| formula | symmetry | system | functional | remark | result |
|---|---|---|---|---|---|
| Ni/Si-terminated NiSi(010) slab with Sb substituted for one of its top-layer Si atoms | - | axes b < a < c | r²SCAN+rVV10 on rescaled rev-vdW-DF2 geometries | the same calculation in rev-vdW-DF2 missed its lab check on pure metals | energy change on replacing one silicon atom with antimony drawn from gaseous SbH3 less 3/2 H2, the removed atom going to solid silicon -2.06 eV; segregation energy relative to the equivalent site 5.0 Å below the surface (negative if this site is favored) -2.30 eV |
| IGZO (InGaZnO4) | #10 | W_Ga, Ga and Zn ordered in rows, charge +2, spin 1/2, about Cs symmetry, nucleus: W with 5 O at 1.84 to 2.11 Å, part of the defect and with the most spin | DFT-HSE06 | transition-metal guests' couplings missed their lab check; sensitive to the k-mesh; much of the isotropic part may be the PAW potential's error; the PAW potential made test molecules' isotropic parts too large; the orbital term is left out, and may be large; the isotropic part lacks core polarization; in a test radical the isotropic part was over 25% off the all-electron value | ¹⁸³W A-tensor principal component with the smallest absolute value -98.8 MHz; ¹⁸³W hyperfine tensor principal value of intermediate magnitude -125 MHz; ¹⁸³W principal hyperfine coupling constant of largest magnitude -209 MHz |
| amorphous In-Ga-Zn-O (In:Ga:Zn = 5:1:3) | - | Zn atom (neighbours O at 1.90, 2.03, 2.06 and 2.20 Å; H at 1.73 Å; nearest metal Zn at 2.93 Å; 1.73 Å from the defect) at interstitial H (charge -1; as H on metal; nearest metals Zn at 1.7 Å, Zn at 1.9 Å, In at 2.3 Å, Ga at 2.4 Å and Zn at 3.1 Å) | HSE06 ΔSCF on r²SCAN geometries | not checked against measurements; a learned potential made the glass; usually not the lowest form at this charge; without the cell's charged background, about 0.2 eV higher per unit of positive charge | EB(Zn 2p) − ⟨EB(Zn 2p, defect-free film)⟩ 0.09 eV |
| gas-phase ion-pair formation e⁻ + SeMe(tBu) → Se(tBu)⁻ + CH3⁺ + e⁻ | - | - | B2GP-PLYP-D3(BJ)//ωB97X-D3(BJ) | not checked against measurements | thermodynamic threshold energy at 0 K 10.51 eV |
| arsenic at the Σ7 (21-30)[0001] symmetric tilt grain boundary in hcp ruthenium | - | one solute atom per 0.61 nm² | RPBE | only its sign in r2SCAN was checked against measurements; the host has moments that may be an artifact | Δ(2γ_int) per solute atom in the Rice-Wang model, solute at its most stable site on either fracture surface (negative = embrittling) -1.72 eV |
| β-gallium(III) oxide | - | Ti_Ga-Ge_Ga associate, charge +1, spin 1/2, on the Ga site with 4 O at a mean 1.84 Å and the Ga site with 6 O at a mean 2.00 Å, about C1 symmetry, nucleus: Ga with 4 O at 1.83 to 1.87 Å, 3.45 Å from the atom with the most spin | DFT-HSE06 | rough, as it's sensitive to the k-mesh; the isotropic part lacks core polarization | gallium-69 hyperfine parameter along the principal axis of weakest coupling 14.4 MHz; gallium-69 hyperfine parameter along the principal axis of second-strongest coupling 14.7 MHz; largest-magnitude principal value of the ⁶⁹Ga hyperfine tensor 16.8 MHz |
| a-GaZnO (Ga:Zn = 1:2) | - | metal with a share of the trapped electrons at an O vacancy (charge 0) | LAK on r²SCAN geometries | such values missed their lab check; a learned potential made the glass; some sites include a lasting rearrangement of the glass | mean absolute ⁷¹Ga quadrupolar coupling constant C_Q over 27 sites where that atom is Ga 20.7 MHz; minimum absolute ⁷¹Ga quadrupolar coupling constant C_Q among 27 sites where that atom is Ga 5.5 MHz; absolute ⁷¹Ga C_Q (highest of 27 sites where that metal is Ga) 30.9 MHz; SD (1σ) of absolute ⁷¹Ga C_Q values (27 Ga sites) 7.4 MHz; site-averaged size of the nuclear quadrupole coupling constant C_Q of ⁷¹Ga over 24 sites with 3 O neighbors 21.0 MHz; site-averaged size of the nuclear quadrupole coupling constant C_Q of ⁷¹Ga over 3 sites with 4 O neighbors 18.0 MHz |
| the reaction MoOCl4* → MoOCl3* + Cl* on Mo(110) precovered with 8.0 Cl per nm² | - | 1.12 nm² cell | harmonic transition-state theory on optB88-vdW//rev-vdW-DF2 | the same calculation in rev-vdW-DF2 missed its lab check on clean surfaces' barriers; the layer rearranges into a higher form than its reference, and a lower one may exist; only an estimate, as no saddle converged | log10(k_rev/s⁻¹) at 300 °C, per site at unit coverages 11.9 |
| wurtzite-structure GaN containing 16.7 at.% calcium and 16.7 at.% titanium relative to total cations | - | (0001) film at +2% biaxial strain, one quasi-random Ga32Ca8Ti8N48 cell, uniform polarization reversal through the layered hexagonal structure | r²SCAN+rVV10 | not checked against measurements | energy barrier to polarisation reversal, ΔEb 284.6 meV per formula unit; E_reversed − E_initial (dopants fixed in place) 2.1 meV per formula unit; Ps = ΔP/2 along the c axis 111.9 μC/cm² |
| amorphous HfO2 with 6.7 OH per nm² | - | Si atom (in Br3Si; bonded to 3 Br, and to O of the surface) of reacted SiBr4 (split into Br3Si (on O) and Br (on Hf)), coverage 0.84 per nm² | HSE06 ΔSCF on r²SCAN+rVV10 geometries | not checked against measurements; one small patch, and a learned potential made the glass; other products may be lower | XPS chemical shift of Si 2p3/2 vs. Si bonded to 4 Br in SiBr4(g) -2.43 eV |
| gaseous SbCl2(OEt) | - | name: dichloro(ethoxo)antimony | G0W0@ωB97X-D3(BJ)//ωB97X-D3(BJ) | not checked against measurements | binding energy of occupied level 14 counted down from the HOMO, degenerate levels counted once 18.5 eV; binding energy of occupied level 15 counted down from the HOMO, degenerate levels counted once 20.6 eV; binding energy of occupied level 16 counted down from the HOMO, degenerate levels counted once 24.3 eV; binding energy of occupied level 17 counted down from the HOMO, degenerate levels counted once 24.7 eV; binding energy of occupied level 18 counted down from the HOMO, degenerate levels counted once 25.4 eV; binding energy of occupied level 19 counted down from the HOMO, degenerate levels counted once 30.9 eV |
| zincblende gallium arsenide | #216 | O_As-As_Ga associate, charge 0, spin 1/2, about C3v symmetry, nucleus: Ga with 4 As at 2.45 to 2.46 Å, 11.96 Å from the atom with the most spin, mean of 3 alike | DFT-HSE06 | this charge is never the stable one; the cell is far too small for this state | atomic spin population (Voronoi partitioning) 0.006 electrons; PAW-sphere s spin population of the atom 0.004 electrons; p-orbital spin population in the atom's PAW sphere 0.002 electrons |
| amorphous In-Ga oxide (In:Ga = 1:1) | - | O atom (bonded to 2 In and 1 Ga; 3.01 Å from the defect) at interstitial H (charge -1; as H on metal; nearest metals Ga at 1.5 Å, In at 2.0 Å, In at 2.8 Å, Ga at 3.1 Å and In at 3.5 Å) | HSE06 on r²SCAN geometries | such values missed their lab check; a learned potential made the glass; usually not the lowest form at this charge | ¹⁷O C_Q 5.71 MHz |
| CoCp2 adsorbed on Co/Si-terminated CoSi(100) precovered with 1.9 (Cp) per nm² | - | 1.56 nm² cell | optB88-vdW//rev-vdW-DF2 | the same calculation in rev-vdW-DF2 missed its lab check on clean surfaces | Ead (negative = bound) -1.46 eV; adsorption energy difference from the bare surface (positive if weaker) -0.06 eV |
| C6H6 adsorbate on RuSi(110) in the CsCl structure, terminated by both Ru and Si, carrying 14.4 preadsorbed Si per nm² | - | 0.97 nm² cell | rev-vdW-DF2 | - | q_ads (Bader) 0.00 e; work function shift upon adsorption -0.24 eV; highest harmonic wavenumber of the adsorbate 3092 cm⁻¹ |
| alpha-cristobalite SiO2 (101) surface carrying 4.9 × 10¹⁴ single silanols/cm² | - | gain peak (mostly the bend of OH bonded to Hf and Si) in the infrared difference spectrum (after less before, reacting groups only, field normal to the surface, 20 cm-1 line width) of the step O-HfCl3* + H2O2 → O-HfCl2(OOH)* + HCl (earlier: HfCl4 binds at O-H and loses Cl as HCl), 1.6 nm² cell | r²SCAN+rVV10 | such values missed their lab check in r2SCAN+rVV10; the product may have lower forms | vibrational frequency in the harmonic approximation 1185 cm⁻¹ |